Within HSE, a H interstitial in α-quartz silicon dioxide (charge 0, spin 1/2, about C2 symmetry, nucleus: Si with 4 O at 1.61 to 1.62 Å, 2.47 Å from the atom with the most spin, mean of 2 alike) (remark: this charge is never the stable one) is found to have a net spin on the atom (in its Voronoi cell) of -0.001 electrons, a net s spin on the atom (in its PAW sphere) of -0.001 electrons, a net p spin on the atom (in its PAW sphere) of -0.002 electrons and a net d spin on the atom (in its PAW sphere) of -0.001 electrons.